We ran HSE06+D3 on Ba3Lu2Au2O5 [I4/mmm] and found that its volume is 19.4 Å3/atom.
When rhombohedral Ca4UO5 [R-3m] is calculated with r2SCAN+U, the theoretical E_gap is 0.00 eV.
When hexagonal RbHg3 [P6_3/mmc] (non-spin-polarized) is calculated with r2SCAN, the density is 8.61 g/cc, the cohesive energy per atom is 0.77 eV/atom and the total DOS at the Fermi energy is 0.51 per eV per atom.
When tetragonal EuBiO3 [P4/nmm] is calculated with r2SCAN+rVV10, the density is 8.51 g/cc, the cohesive energy per atom is 4.96 eV/atom and the total DOS at the Fermi energy is 0.10 per eV per atom.